[PBE] Mg2HgZnTe4 (space group R3m): directional harmonic mean hole mass ⟨1/m_h*⟩⁻¹ = 0.177 m0
[r2SCAN] Zr2TiN3 (space group C2/m), C2/m order with 50% unlike pairs (remark: doubtful: it includes the strain energy of another functional's geometry): enthalpy of formation = -1.93 eV atom⁻¹
[GW (G0W0@PBEsol)] InAl2PAs2 (space group I-4m2), at 0.5 GPa: calculated minimum direct band gap = 1.926 eV
[PBEsol] In5N2P2As (space group I-4m2), -1% biaxial strain in the (001) plane: V/N = 21.3 Å^3/atom